Computed values

| crystal | space group | case | functional | remark | result |
|---|---|---|---|---|---|
| Cu2ZrTe3 | C2/m | at 2 GPa | r2SCAN meta-GGA | - | distance from Zr to its farthest first-shell neighbor 3.083 Å; relative volume variation -4.119 % |
| CaO2 | Cmcm | +3% biaxial strain in the (001) plane, other dimensions held | HSE06 hybrid DFT | - | calculated Eg^dir 4.867 eV; strain energy per atom 10.98 meV atom⁻¹; average in-plane normal stress (+ tensile, − compressive) 4.109 GPa |
| Mg2GeSiN4 | I-4 | - | r²SCAN+D3(BJ)-ATM | - | calculated band gap 4.08 eV |
| HfSnS2Se2 | Cm | -3% uniaxial strain along [001] | r²SCAN+D3(BJ) | - | V/N 24.2 Å^3/atom |
| Cu3Au2Sn | C2/m | -2% biaxial strain in the (010) plane | DFT (PBEsol) | - | V/N 15.2 Å^3/atom |
| Ga3AlPAs3 | Pmm2 | -3% biaxial strain in the (001) plane | DFT (PBEsol) | without LO-TO splitting | highest optical phonon frequency at Γ 431 1/cm |
| half-Heusler MgCuSb | F-43m | - | r2SCAN meta-GGA | - | N(E) within ~0.2 eV of EF 0.101 states/eV per atom; Drude plasma energy ħω_p averaged over directions 2.188 eV; ⟨ρλ⟩ (orientational average) 60.55 10⁻¹⁶ Ω m² |
| Ba2SrCaCd | P4/mmm | - | r2SCAN meta-GGA | - | calculated band gap 0.00 eV |
| Ta3Nb3Cd3Ag | Amm2 | - | r2SCAN meta-GGA | - | heat of formation 0.13 eV atom⁻¹ |
| CuHg2ScTe4 | Cm | - | HISS | - | conduction-band effective mass 0.13 mₑ |
| InSbTe3 | R3m | - | HSE06+D3(BJ) | - | calculated Eg^dir 0.879 eV |
| CaRuZn2 | P4/mmm | - | SOGGA11 | - | softest optical mode frequency at q = 0 (negative if unstable) 113.5 1/cm |